We ran DFT-HSE06 on the CuF₆Pt(101̄0) surface (R3̄, no. 148) (7.2 Å film) and found that its maximum spin magnetic moment on a single atom is 1.087 Bohr magnetons.
When CGe₆ (C2/m, no. 12) is calculated with SOGGA, the density of states within about 0.4 eV of the Fermi energy is 0.079 states/eV per atom.
When oxygen incorporated on the boron sublattice (OB) in B₂BaIr₂ (I4/mmm, no. 139) (1 in 10) is calculated with DFT-r2SCAN, the length of lattice vector a is 4.013 angstrom, the lattice parameter c is 11.30 angstrom, the ⟨dNN⟩ (dopant site, 4-fold coordination) is 2.397 angstrom and the change in cell volume per atom is 2.215 %.
We ran B3PW91 on Cs₂H₅N (Cm, no. 8) and found that its calculated bandgap is 4.40 eV.
We ran DFT-r2SCAN on silver incorporated on the tin sublattice (AgSn) in A15 Nb₃Sn (1 in 8) and found that its ΔE_sub is 2.03 eV.
We ran DFT-PBEsol on titanium incorporated on the tantalum sublattice (Ti(Ta)) in Rh₆TaV (P4/mmm, no. 123) (1 in 4) and found that its density of states within about 0.4 eV of the Fermi energy is 0.655 states/eV per atom.
We ran RPA@r2SCAN on HfZr3Se4H8 (R3m) and found that its ΔHf is -0.85 eV per atom.
When the (110) surface of VRu3Si2 (P4/mmm) (6.2 Å film) is calculated with DFT-PBEsol, the calculated bandgap is 0.00 eV.